DFT results

Formula; Symmetry; System; Functional; Result
hexagonal Li3P; P63/mmc; +0.5% biaxial strain in the (11-20) plane; PBEsol; "energy relative to the unstrained cell 0.221 meV/atom; mean in-plane stress, positive in tension 0.509 GPa"
Ba₂TiSnO₆; P4/mmm; -2.4% biaxial strain in the (100) plane; PET-MAD-S 1.6 (machine-learned potential); "energy relative to the unstrained cell 17.61 meV/atom; mean in-plane stress, positive in tension -9.099 GPa"
SiO2; P6222; +3% uniaxial strain along [1-100]; PBEsol; "energy relative to the unstrained cell 4.609 meV/atom; uniaxial stress, positive in tension 3.718 GPa"
GeSiO₄; P2; -1% uniaxial strain along [001]; r2SCAN; "energy relative to the unstrained cell 0.258 meV/atom; uniaxial stress, positive in tension -0.629 GPa"
cubic rubidium cadmium trifluoride; Pm3̄m; +0.75% shear strain between [001] and [110]; PET-OMat-S (machine-learned potential); "energy relative to the unstrained cell 0.057 meV/atom; shear stress 0.129 GPa"
NaBa₃BiO₆; R3̄c; +2% uniaxial strain along [1-100]; MACE-MPA-0 (machine-learned potential); "energy relative to the unstrained cell 1.926 meV/atom; uniaxial stress, positive in tension 1.718 GPa"
TiBiFe₂O₆; R3; +1% biaxial strain in the (0001) plane; CHGNet 0.3.0 (machine-learned potential); "energy relative to the unstrained cell 1.512 meV/atom; mean in-plane stress, positive in tension 2.006 GPa"
ZnTe; F-43m; +1.5% biaxial strain in the (001) plane, other dimensions held; PBE; "energy relative to the unstrained cell 3.907 meV/atom; mean in-plane stress, positive in tension 1.392 GPa"